DFT results

We ran DFT-r2SCAN on a neutral V(P) center in tetragonal NdRh2P2 (space group P4/nmm, #129) (P-rich growth, Wyckoff site 2b at x = 0.75, y = 0.25, z = 0.5) and found that its ΔEf without atomic relaxation is 1.51 eV and its change in the non-4f part of the net moment is 0.0 μ_B.
When a neutral Si vacancy in InSiTe3 (space group P-31m) (Si-rich) is calculated with r2SCAN+rVV10, the ΔEf without atomic relaxation is 3.58 eV and the Δμ_tot is 0.0 μ_B.
We ran DFT-r2SCAN on a neutral V(Se) center in tetragonal BiOSe (space group I4/mmm, #139) (Se-rich chemical potentials) and found that its ΔEf without atomic relaxation is 0.96 eV and its Δμ_tot is 0.0 μ_B.
When a neutral Se vacancy in δ-GaSe (space group P63mc) (site 2a at 0 0 0.21, Se-rich) is calculated with r2SCAN+rVV10, the ΔEf without atomic relaxation is 3.52 eV and the Δμ_tot is 0.0 μ_B.